Simulation summary

crystal & symmetry & system & method & remark & result & observed \\
\hline
tin nitride & R$\bar{3}$m & - & r2SCAN & doubtful; without LO-TO splitting & highest Γ-point phonon frequency 656 cm^-1 & - \\
Sr4BaS5 & I4/mmm & - & PBEsol & - & ε(0) 12.6 & - \\
ZrNbTiN3 & P6322 & - & PBEsol+SOC & - & near-Fermi-level density of states (DOS, window half-width ≈ 0.4 eV) 0.549 states/eV per atom & - \\
Zn$_{4}$PbS$_{2}$Se$_{3}$ & R3m & lattice parameters set to HgZn$_{4}$S$_{2}$Se$_{3}$ values & HSE06 & - & lowest zone-center optical phonon frequency (negative if imaginary) -30.05 cm^-1 & - \\
NiYGe & P4/nmm & - & MACE-MPA-0 (machine-learned potential) & - & E$_{f}$ -0.74 eV/atom & - \\
AgGaSe2O8 & C2/m & - & r2SCAN+D3(BJ)-ATM & - & E$_{f}$ -0.92 eV/atom & - \\
Al$_{3}$NiPtPdZr$_{3}$ & P$\bar{6}$ & - & PBEsol & - & V/N 16.8 Å³ per atom & - \\
B3As2Sb & Imm2 & +1.2% biaxial strain in the (010) plane & r2SCAN & - & strain-induced change in total energy 4.219 meV/atom; average in-plane stress (tensile positive) 3.711 GPa & - \\
CaZrN2 & R-3m & +1% biaxial strain in the (0001) plane, other dimensions held & PET-OMat-S (machine-learned potential) & - & strain-induced change in total energy 3.484 meV/atom; average in-plane stress (tensile positive) 4.091 GPa & - \\
4H-tin diselenide & P6$_{3}$mc & - & LDA (VWN) & - & computed lowest direct bandgap 0.588 eV & SnSe2 (CdI2 type, P-3m1): smallest direct gap 1.97 eV (single crystal, 77 K, allowed direct transitions, optical absorption edge) \\
RhRuZrMg & F$\bar{4}$3m & - & LDA & - & near-Fermi-level density of states (DOS, window half-width ≈ 0.2 eV) 0.577 states/eV per atom; ⟨v$_{F}$⟩ 5.120 10⁵ m/s & - \\
AlGaY$_{3}$N$_{5}$ & I4mm & - & PET-OMat-S (machine-learned potential) & - & E$_{f}$ -1.08 eV/atom & - \\